DFT results

According to r2SCAN+SOC, K3HfZr2Te6 [Cm] has a theoretical E_gap of 0.00 eV.

At the DFT-HSE06 level, Ni4SeO3 [I-42m] (remark: doubtful) shows a theoretical E_gap of 1.93 eV.

According to DFT (LDA), zinc-blende GaSb [F-43m] (remark: doubtful: the gap is so narrow that the bands may be crossed or inverted) has a theoretical E_gap of 0.04 eV. In the lab, it shows a band gap of 0.72 eV (sphalerite, at Γ).

At the HISS level, SnTi2Te6 [P-31m] shows a theoretical E_gap of 0.00 eV.

At the HSEsol level, Cd2Hg4SeS5 [Cm] shows a theoretical E_gap of 0.79 eV.

At the optB88-vdW level, CaRu2C2 [Fddd] shows a theoretical E_gap of 0.00 eV.

According to HSE03, ZrPtPdMg [F-43m] has a theoretical E_gap of 0.00 eV.

At the OFR2 level, Ti4Si3Ge [C2/m] shows a theoretical E_gap of 0.00 eV.

At the evGW0@r2SCAN level, Na2Mg2SbAs [P4/nmm] (2/2 superlattice) shows a theoretical E_gap of 2.08 eV.

According to DFT-PBEsol, NiAlIn [F-43m] has a theoretical E_gap of 0.00 eV.

At the DFT-HSE06 level, CoSnCl6 [R-3] shows a theoretical E_gap of 3.15 eV.

According to GW (G₀W₀@HSE06), CaSeO4 [I41/amd] has a theoretical E_gap of 7.62 eV.

According to DFT-HSE06, Cr2NiPtN [P4/mmm] has a theoretical E_gap of 0.00 eV.

At the DFT-HSE06 level, Mg2GaPN4 [Pmn21] (+0.8% equibiaxial strain in (001)) shows a theoretical E_gap of 3.95 eV.

At the rVV10 level, orthorhombic Sb2Se3 shows a theoretical E_gap of 0.75 eV. Experimentally, Sb2Se3 (Pnma) has a band gap of 1.2 eV (orthorhombic).

At the DFT-r2SCAN level, CdTi [P-6m2] (same cell size and shape as MgTi) shows a theoretical E_gap of 0.00 eV.

According to DFT (LDA), CaLaCuGa [F-43m] has a theoretical E_gap of 0.00 eV.

At the DFT-HSE06 level, TlSe-type InGaSe2 shows a theoretical E_gap of 0.28 eV.

At the BEEF-vdW level, rhombohedral Sb2Te3 (+3.6% shear deformation between [11-20] and [0001]) shows a theoretical E_gap of 0.24 eV. When unstrained Sb2Te3 (R-3m) is measured, the band gap is 0.3 eV (300 K).

According to DFT-HSE06, calcite CaCO3 [R-3c] (+2.25% biaxial strain in the (10-10) plane, other dimensions held) has a theoretical E_gap of 6.98 eV.

At the mBEEF level, Na4Ag2BrCl5 [Cmmm] shows a theoretical E_gap of 2.44 eV.

According to DFT-r2SCAN, ScNiRhSi2 [I-4m2] has a theoretical E_gap of 0.00 eV.

According to DFT-HSE06, CdHg2Se2Te [Imm2] has a theoretical E_gap of 0.26 eV.

At the ωB97X level, SrSnS2 [Pm] (same cell size and shape as SrGeS2) shows a theoretical E_gap of 4.93 eV.